Simulation summary

ZrCuAl<sub>2</sub> (P4/mmm)
functional: optB88-vdW
density of electronic states g(E) within roughly 0.4 eV on either side of the Fermi level: 0.412 states/eV per atom

Sc<sub>3</sub>GaO (Pm-3m), F on the O site, substituted fraction x = 1/7
functional: HSE06
density of electronic states g(E) within roughly 0.4 eV on either side of the Fermi level: 0.586 states/eV per atom

Sc<sub>3</sub>CoGa<sub>3</sub>Ge<sub>2</sub> (P31m), Cu on the Ge site, substituted fraction x = 1/6
functional: PBEsol
density of electronic states g(E) within roughly 0.4 eV on either side of the Fermi level: 0.361 states/eV per atom

CaMgCu (Pbcm), neutral Ar in an interstitial position, 24-atom simulation cell
functional: HSE06
density of electronic states g(E) within roughly 0.4 eV on either side of the Fermi level: 0.405 states/eV per atom

Ru<sub>4</sub>IrCo<sub>5</sub> (P3m1), Cu on the Co site (site 1 of 5), x_Cu = 20%
functional: BEEF-vdW
density of electronic states g(E) within roughly 0.4 eV on either side of the Fermi level: 1.021 states/eV per atom
electron spin polarization in an energy window around E<sub>F</sub>: -28.33 %
total magnetization of the cell: 6.453 μB
maximum local spin moment: 1.722 μB

La<sub>4</sub>NiPd<sub>3</sub>Zn<sub>2</sub> (Cm)
functional: HSE06
density of electronic states g(E) within roughly 0.4 eV on either side of the Fermi level: 0.561 states/eV per atom
excess enthalpy over a mechanical mixture of Immm La<sub>2</sub>Ni<sub>2</sub>Zn and Immm La<sub>2</sub>Pd<sub>2</sub>Zn: 3.118 meV/atom

Ca<sub>2</sub>NiSn<sub>2</sub> (C2/m), neutral Ni-on-Sn antisite defect (9-fold site), 30-atom simulation cell
functional: MS0
density of electronic states g(E) within roughly 0.4 eV on either side of the Fermi level: 0.540 states/eV per atom

MnPd<sub>9</sub>Ni<sub>2</sub> (P4/mmm)
functional: PBEsol
density of electronic states g(E) within roughly 0.4 eV on either side of the Fermi level: 1.354 states/eV per atom
electron spin polarization in an energy window around E<sub>F</sub>: -25.64 %
maximum local spin moment: 3.894 μB

Y2Pt2Pd4B (I4/mmm), neutral B vacancy, 36-atom cell
functional: r2SCAN
density of electronic states g(E) within roughly 0.4 eV on either side of the Fermi level: 0.228 states/eV per atom

Cr2NbMoN4 (P3m1), neutral N interstitial, 32-atom cell
functional: vdW-DF2
remark: doubtful
density of electronic states g(E) within roughly 0.4 eV on either side of the Fermi level: 0.487 states/eV per atom
electron spin polarization in an energy window around E<sub>F</sub>: 0.98 %
total magnetization of the cell: 0.332 μB
maximum local spin moment: 1.589 μB

TiMo<sub>3</sub>Se<sub>8</sub> (P-6m2), neutral Ti self-interstitial, 36-atom simulation cell
functional: MGGAC
remark: doubtful: the cells may differ in a second way, such as a distortion that only some of them made, so their differences needn't come from the stated change
density of electronic states g(E) within roughly 0.4 eV on either side of the Fermi level: 0.372 states/eV per atom

Sr<sub>3</sub>Ti<sub>2</sub>AlO<sub>9</sub> (P-3m1)
functional: BEEF-vdW
density of electronic states g(E) within roughly 0.4 eV on either side of the Fermi level: 0.389 states/eV per atom

LaNi<sub>2</sub>Al<sub>3</sub> (P6/mmm), neutral Ni monovacancy, 54-atom simulation cell
functional: OFR2
density of electronic states g(E) within roughly 0.4 eV on either side of the Fermi level: 0.642 states/eV per atom

Pt7Cu (Fm-3m), Re substituting for Pt (next to 12 Pt), 1 in 28
functional: HSE06
density of electronic states g(E) within roughly 0.4 eV on either side of the Fermi level: 0.716 states/eV per atom

La<sub>4</sub>SbTe<sub>2</sub>Se (P2/m)
functional: SOGGA
density of electronic states g(E) within roughly 0.4 eV on either side of the Fermi level: 0.577 states/eV per atom

HfTiMoNi (P4mm), neutral Ni vacancy, 32-atom cell
functional: r2SCAN
density of electronic states g(E) within roughly 0.4 eV on either side of the Fermi level: 0.853 states/eV per atom

MgPdGa (P-6m2), neutral Mg-on-Ga antisite defect, 36-atom simulation cell
functional: optB88-vdW
density of electronic states g(E) within roughly 0.4 eV on either side of the Fermi level: 0.320 states/eV per atom

HfCu<sub>8</sub>In<sub>3</sub> (P1)
functional: PBEsol
density of electronic states g(E) within roughly 0.4 eV on either side of the Fermi level: 0.278 states/eV per atom

Hf4ZrN4 (I4/m), neutral N vacancy, 36-atom cell
functional: HSE06
density of electronic states g(E) within roughly 0.4 eV on either side of the Fermi level: 0.300 states/eV per atom

LuPt<sub>2</sub>Si<sub>2</sub> (P4/nmm)
functional: r2SCAN
density of electronic states g(E) within roughly 0.4 eV on either side of the Fermi level: 0.408 states/eV per atom

Pt<sub>3</sub>Al (I4/mcm), As on the Al site, substituted fraction x = 1/8
functional: rVV10
density of electronic states g(E) within roughly 0.4 eV on either side of the Fermi level: 0.477 states/eV per atom

Ca<sub>2</sub>Nb<sub>3</sub>O<sub>8</sub> (C2/m), Bi on the Nb site (site 2 of 2), substituted fraction x = 1/6
functional: SCAN+rVV10
remark: doubtful: the average over energy may be far from the value at the Fermi level itself, and can even change the other way
density of electronic states g(E) within roughly 0.4 eV on either side of the Fermi level: 0.220 states/eV per atom

TaPt<sub>4</sub>Zn<sub>3</sub> (P4/mmm)
functional: optB88-vdW
density of electronic states g(E) within roughly 0.4 eV on either side of the Fermi level: 0.352 states/eV per atom

AuAs2F12 (P-1), Se substituting for F (site 5 of 6), 1 in 24
functional: PBEsol
density of electronic states g(E) within roughly 0.4 eV on either side of the Fermi level: 0.152 states/eV per atom

Ni2In3 (P-3m1), Y substituting for In (6-fold site), 11.1% Y
functional: TM
density of electronic states g(E) within roughly 0.4 eV on either side of the Fermi level: 0.377 states/eV per atom

Pd<sub>5</sub>Ag<sub>2</sub>Bi (C2/m), neutral Bi-on-Ag antisite defect, 32-atom simulation cell
functional: optPBE-vdW
density of electronic states g(E) within roughly 0.4 eV on either side of the Fermi level: 0.450 states/eV per atom

Ta3B2 (P4/mbm), Cd substituting for Ta (6-fold site), 1 in 24
functional: r2SCAN
density of electronic states g(E) within roughly 0.4 eV on either side of the Fermi level: 0.299 states/eV per atom

Nb<sub>2</sub>RhAl<sub>3</sub> (P6<sub>3</sub>/mmc)
functional: r2SCAN
remark: doubtful: the average over energy may be far from the value at the Fermi level itself, and can even change the other way
density of electronic states g(E) within roughly 0.4 eV on either side of the Fermi level: 0.555 states/eV per atom

BaAgAl<sub>3</sub> (I4mm)
functional: WC
density of electronic states g(E) within roughly 0.4 eV on either side of the Fermi level: 0.459 states/eV per atom

Ta3Sn (Pm-3n), Cu substituting for Ta, 1 in 24
functional: r2SCAN+SOC
density of electronic states g(E) within roughly 0.4 eV on either side of the Fermi level: 0.785 states/eV per atom

CaRhZn (C2/m), neutral Rh-on-Zn antisite, 36-atom cell
functional: vdW-DF-cx
density of electronic states g(E) within roughly 0.4 eV on either side of the Fermi level: 0.575 states/eV per atom

CaF2-type platinum dialuminide, Cd on the Pt site, substituted fraction x = 1/16
functional: r2SCAN+SOC
density of electronic states g(E) within roughly 0.4 eV on either side of the Fermi level: 0.362 states/eV per atom